DFT results

Task: estimate the rev-vdW-DF2 result for AlH2(hfac) adsorbed on Al-terminated θ-CuAl2(001) (hfac: hexafluoroacetylacetonate) (remark: this method missed its lab check on binding energies).
Answer: harmonic free energy of adsorption at 10 Pa (200 °C) -1.23 eV, harmonic free energy of adsorption at 10 Pa (300 °C) -0.91 eV and harmonic free energy of adsorption at 10 Pa (400 °C) -0.61 eV

Task: estimate the RPBE//r²SCAN+rVV10 result for the etch step *RuOCl2 + *Cl → RuOCl3(g) (the Ru is an adatom, and takes Cl from the terrace) on Ru(0001) with a terrace Cl density of 6.0 per nm² (1.01 nm² slab cell) (remark: not checked against measurements).
Answer: reaction energy (to the adsorbed products, before desorption) 0.13 eV and reaction energy (to the adsorbed product in its lowest form found) -0.05 eV

Task: estimate the PBEsol ΔSCF on r²SCAN geometries result for hydrogen at an interstitial site in Si2N2O [Cmc2_1] (charge -1, atom: O with 2 Si at 1.61 to 1.66 Å, 2.2 Å from the defect) (remark: such values missed their lab check).
Answer: core-level O 1s binding-energy shift (relative to the perfect crystal) -1.42 eV

Task: estimate the HSE06 on r²SCAN geometries result for a Ga atom (bonded to 4 O at 1.83 to 1.89 Å) (the higher in coupling of 2 such) in amorphous Ga2O3 (quenched structure 2, no defects) (remark: such values missed their lab check; a learned potential made the glass).
Answer: quadrupole coupling C_Q of ⁷¹Ga 18.8 MHz

Task: estimate the r²SCAN+rVV10 result for a vacuum-separated ZrO2 (-111) slab containing 5 cation layers and constructed from the monoclinic structure (space group P21/c) (each surface carrying 5 added H2O per 44 Å²) (remark: not checked against measurements).
Answer: spacing between cation layers 1 and 2 (counted from the surface, mean of both faces) 3.157 Å and spacing between cation layers 2 and 3 (counted from the surface, mean of both faces) 3.170 Å

Task: estimate the HSE06 result for the silicon-vacancy pair (Si_{Al}–V_{Al}) in α-Al2O3 (lowest-energy configuration for each charge state) (remark: not checked against measurements).
Answer: transition level above valence band (-1/-2) 1.58 eV, pressure coefficient of the transition level's height above the valence band (-1/-2) 5 meV/GPa and pressure coefficient of the transition level's depth below the conduction band (-1/-2) 47 meV/GPa

Task: estimate the RPBE//rev-vdW-DF2 result for the fragmentation of surface-bound Al(iPr-amd)(C2H5) into Al(C2H5) and iPr-amd adsorbates on the (110) face of CoAl (Al/Co-terminated) (iPr-amd: N,N'-diisopropylacetamidinate).
Answer: activation barrier from the adsorbed reactant 1.09 eV

Q: What does r²SCAN ΔSCF on r²SCAN+rVV10 geometries give for a surface Si atom (bonded to 4 Ni and Si, and to Cl of the adsorbate; 0.1 Å above the adsorbate-free surface's top heavy atom) beside reacted SiCl4 (split into Cl3Si (on Ni and Si) and Cl (on Si)) on clean (010)-oriented NiSi surface (Pnma convention, b shorter than a and c) (coverage 0.89 × 10¹⁴ cm⁻²) (remark: its lab check passed, but had no case like this; the thin slab distorts; the surface is metastable, as it has a lower form; other products may be lower)?
A: The core-level Si 2p3/2 binding energy (from the Fermi level, calibrated to one measured line) is 99.84 eV, the core-level Si 2p3/2 binding-energy shift (relative to the substrate's own line) is 0.27 eV, the initial-state part of the Si 2p3/2 shift (relative to the substrate's own line) is 0.18 eV and the final-state (screening) part of the Si 2p3/2 shift (relative to the substrate's own line) is 0.09 eV.

Q: What does r²SCAN on r²SCAN+rVV10 geometries give for a free-standing slab model of the anatase (I41/amd) TiO2 (112) surface containing 10 cation layers (clean slab) (remark: not checked against measurements; these methods wrongly put other TiO2 phases below rutile)?
A: The energy relative to the bulk rutile (P42/mnm) phase is 137.7 meV per cation and the energy of the crystal that it was cut from relative to the bulk rutile (P42/mnm) phase is -42.5 meV per cation.

Q: What does r²SCAN+rVV10 give for polar orthorhombic (Pca21) HfO2 with Ce on 9.38% of the cation sites (stress-free, one quasi-random Hf29Ce3O64 cell, single domain, axis 1 the long one and 3 along the polarization as counted from fluorite) (remark: not checked against measurements)?
A: The elastic constant C44 is 93 GPa, the elastic constant C55 is 90 GPa and the elastic constant C66 is 129 GPa.

Q: What does r²SCAN+rVV10 give for ZrO2 in the tetragonal P42/nmc phase with 12.5% tellurium substitution on the cation sublattice (zero external stress, random alloy modelled by one Zr28Te4O64 SQS) (remark: this method missed its lab check)?
A: The energy relative to the polar Pca21 phase is 63.9 meV per formula unit.

Q: What does PBEsol on HSE06 geometries give for P on Ge's site next to a vacancy of Si in zinc-blende SiGe [F-43m] (an ordered alloy, charge -2, spin 1/2, about Cs symmetry, nucleus: Si with 4 Ge at 2.40 Å, 6.24 Å from the atom with the most spin, mean of 2 alike)?
A: The net spin on the atom (in its Voronoi cell) is 0.010 electrons.